First-principles data

- amorphous multicomponent oxide with In, Ga and Zn cations in a mole ratio of 1:1:4, Zn atom (bonded to 4 O; to 5 O without the defect; 2.52 Å from the defect) at interstitial H (charge -1; as a hydroxyl; nearest metals Zn at 2.5 Å, Zn at 2.5 Å, In at 2.7 Å, Zn at 2.7 Å and Zn at 2.8 Å): LAK on r2SCAN geometries (remark: such values missed their lab check; a learned potential made the glass; metals trap two of the electrons, and in HSE06 such forms are almost never as stable as charge +1; includes a lasting rearrangement of the glass) zinc-67 quadrupolar coupling C_Q -15.3 MHz
- amorphous In-Zn mixed oxide with a molar In-to-Zn ratio of 1:5, Zn atom (bonded to 4 O at 1.92 to 2.07 Å) (the higher in coupling of 2 such), defect-free, quenched sample 6: r2SCAN with semicore states (remark: such values missed their lab check; a learned potential made the glass) zinc-67 quadrupolar coupling C_Q 27.1 MHz
- amorphous Ga-Zn mixed oxide with a molar Ga-to-Zn ratio of 1:2, Zn atom (bonded to 4 O; 2.44 Å from the defect) at interstitial H (charge -1; as a hydroxyl; nearest metals Zn at 2.4 Å, Zn at 2.4 Å, Ga at 2.5 Å, Zn at 2.9 Å and Zn at 3.1 Å): LAK on r2SCAN geometries (remark: such values missed their lab check; a learned potential made the glass; metals trap two of the electrons, and in HSE06 such forms are almost never as stable as charge +1; includes a lasting rearrangement of the glass) zinc-67 quadrupolar coupling C_Q 38.8 MHz
- amorphous multicomponent oxide with In, Ga and Zn cations in a mole ratio of 1:1:2, Zn atom (bonded to 4 O; 3.91 Å from the defect) at an O vacancy holding two H (charge +2; as one H on metal and a hydroxyl; the missing O was bonded to 2 In and 2 Zn; nearest metals Zn at 1.9 Å, In at 2.2 Å, In at 2.5 Å, Zn at 2.6 Å and Ga at 3.3 Å): LAK on r2SCAN geometries (remark: such values missed their lab check; a learned potential made the glass) zinc-67 quadrupolar coupling C_Q 14.6 MHz
- amorphous Ga-Zn mixed oxide with a molar Ga-to-Zn ratio of 1:5, Zn atom (with a share of the trapped electrons; neighbours O at 1.94, 2.10 and 2.14 Å; nearest metal Zn at 2.42 Å; 1.59 Å from the defect) at an O vacancy (charge 0; the missing O was bonded to 1 Ga and 2 Zn; nearest metals Zn at 1.6 Å, Zn at 1.6 Å, Ga at 2.4 Å, Zn at 2.7 Å and Zn at 2.8 Å): LAK on r2SCAN geometries (remark: such values missed their lab check; a learned potential made the glass; the sign means little, as η is near 1) zinc-67 quadrupolar coupling C_Q -22.6 MHz, EFG tensor asymmetry 0.99
- amorphous multicomponent oxide with In, Ga and Zn cations in a mole ratio of 1:3:6, Zn atom (bonded to 4 O; 3.88 Å from the defect) at an O vacancy (charge 0; the missing O was bonded to 2 Ga and 2 Zn; nearest metals Ga at 1.5 Å, Zn at 1.6 Å, Zn at 2.3 Å, Ga at 2.7 Å and Ga at 3.5 Å): LAK on r2SCAN geometries (remark: such values missed their lab check; a learned potential made the glass) zinc-67 quadrupolar coupling C_Q -25.8 MHz
- amorphous In-Zn mixed oxide with a molar In-to-Zn ratio of 1:2, Zn atom (bonded to 4 O and 1 H; to 4 O without the defect; 1.87 Å from the defect) at interstitial H (charge -1; as H on metal; nearest metals In at 1.8 Å, Zn at 1.9 Å, Zn at 2.1 Å, In at 2.9 Å and In at 2.9 Å): LAK on r2SCAN geometries (remark: such values missed their lab check; a learned potential made the glass; usually not the lowest form at this charge) zinc-67 quadrupolar coupling C_Q 26.1 MHz
- amorphous multicomponent oxide with In, Ga and Zn cations in a mole ratio of 2:1:3, Zn atom (bonded to 4 O; 2.69 Å from the defect) at an O vacancy holding one H (charge -1; as H on metal; the missing O was bonded to 1 In, 1 Ga and 1 Zn; nearest metals Zn at 1.7 Å, Ga at 1.7 Å, In at 2.3 Å, In at 2.8 Å and Zn at 3.2 Å): HSE06 on r2SCAN geometries (remark: such values missed their lab check; a learned potential made the glass; it may ionize in a larger cell; metals trap two of the electrons, and in HSE06 such forms are almost never as stable as charge +1) zinc-67 quadrupolar coupling C_Q 24.3 MHz
- amorphous In-Zn mixed oxide with a molar In-to-Zn ratio of 1:1, Zn atom (bonded to 5 O; to 4 O without the defect; 3.45 Å from the defect) at an O vacancy with one H 4.6 Å away (charge -1; as H on metal; the missing O was bonded to 3 In and 1 Zn; the metals nearest to the vacant site are In at 1.7 Å, In at 2.3 Å, In at 2.5 Å, In at 2.5 Å and Zn at 3.5 Å): HSE06 on r2SCAN geometries (remark: such values missed their lab check; a learned potential made the glass; it may ionize in a larger cell; metals trap two of the electrons, and in HSE06 such forms are almost never as stable as charge +1) zinc-67 quadrupolar coupling C_Q -8.9 MHz
- amorphous In-Zn oxide (In:Zn = 2:1), Zn atom (bonded to 4 O; 2.32 Å from the defect) at interstitial H (charge -1; as H on metal; nearest metals Zn at 2.0 Å, In at 2.0 Å, Zn at 2.0 Å, Zn at 2.3 Å and Zn at 3.1 Å): LAK on r2SCAN geometries (remark: such values missed their lab check; a learned potential made the glass; it may ionize in a larger cell; usually not the lowest form at this charge) zinc-67 quadrupolar coupling C_Q 34.9 MHz
- amorphous Ga-Zn mixed oxide with a molar Ga-to-Zn ratio of 1:1, Zn atom (with a share of the trapped electrons; neighbours O at 1.95, 2.08 and 2.13 Å; nearest metal Ga at 2.40 Å; 1.39 Å from the defect) at an O vacancy (charge 0; the missing O was bonded to 2 Ga and 1 Zn; nearest metals Zn at 1.4 Å, Ga at 1.7 Å, Ga at 3.0 Å, Ga at 3.1 Å and Ga at 3.4 Å): DFT-r2SCAN (remark: such values missed their lab check; a learned potential made the glass; the sign means little, as η is near 1) zinc-67 quadrupolar coupling C_Q 20.2 MHz, EFG tensor asymmetry 0.96
- amorphous multicomponent oxide with In, Ga and Zn cations in a mole ratio of 3:1:1, Zn atom (bonded to 5 O; 3.93 Å from the defect) at an O vacancy (charge 0; the missing O was bonded to 2 In and 2 Zn; nearest metals In at 1.6 Å, In at 1.8 Å, Zn at 2.3 Å, Zn at 2.5 Å and Zn at 3.2 Å): LAK on r2SCAN geometries (remark: such values missed their lab check; a learned potential made the glass; includes a lasting rearrangement of the glass) zinc-67 quadrupolar coupling C_Q -16.2 MHz